DFT results

[BEEF-vdW] CsMgAs (P4/nmm) (remark: without LO-TO splitting): highest phonon wavenumber at q = 0 (without LO–TO splitting) = 279 cm-1
[r2SCAN] zircon LuVO₄, at 6 GPa: lowest zone-centre optic mode frequency (negative when imaginary) = 52.36 cm-1, mean high-frequency relative permittivity = 4.219, polarization-averaged long-wavelength refractive index = 2.054, extraordinary minus ordinary refractive index = 0.172
[PBEsol] L12 TiAl3 (Pm-3m) (remark: without LO-TO splitting): highest phonon wavenumber at q = 0 (without LO–TO splitting) = 352 cm-1
[PBEsol] La₂AuSi (Pmmm): V/N = 25 Å3/atom
[r2SCAN] In₂Te₃ (P2₁/m) (remark: without LO-TO splitting): highest phonon wavenumber at q = 0 (without LO–TO splitting) = 200 cm-1
[PBEsol] pseudocubic Si₃P₄ (P-43m): Poisson's ratio (Voigt–Reuss–Hill average) = 0.198, polycrystalline P-wave velocity = 7.409 km s⁻¹, polycrystalline transverse sound velocity = 4.545 km s⁻¹, θ_D from elastic constants = 567.8 K
[PET-MAD-S 1.6 (machine-learned potential)] ordered Si₀.₃₇₅Ge₀.₆₂₅ (R3m): κ_l,avg (300 K) = 36.28 W m⁻¹ K⁻¹, phonon thermal conductivity κ_ph in the plane normal to c at 300 K = 43.25 W m⁻¹ K⁻¹, orientation-averaged phonon thermal conductivity at 300 K for isotopically pure material = 40.14 W m⁻¹ K⁻¹
[r²SCAN+SOC] NiPt₃ (Pm-3m), in the unit cell of TaPt₃: calculated bandgap = 0.0 eV
[r2SCAN] NbPd6Sb (P4/mmm): E_form = -0.4 eV/atom
[r2SCAN] NbWTi2C4 (R3m): density of states within about 0.2 eV of the Fermi energy = 0.338 states/eV per atom
[LDA] Mg2LaZn2 (I4/mmm), -3% biaxial strain in the (110) plane: V/N = 21 Å3/atom
[r²SCAN+D3(BJ)] Hf2SnSSe5 (Cm): E_form = -1.2 eV/atom
[HSE06] Ti₂NiSi₂ (P4/mbm) (remark: without LO-TO splitting): highest phonon wavenumber at q = 0 (without LO–TO splitting) = 488 cm-1
[HSE06] CaZn2H3O3F3 (Cm) (remark: doubtful: it includes the strain energy of another functional's geometry): ΔH_mix relative to CaHOF (R3m) and ZnHOF (R3m) = 6.248 meV/atom
[PBEsol] SrAl₂O₄ (C2): average distance from Sr to its 5 nearest neighbors = 2.566 Å
[HSEsol] delafossite AgInO₂: lowest zone-centre optic mode frequency (negative when imaginary) = 84.36 cm-1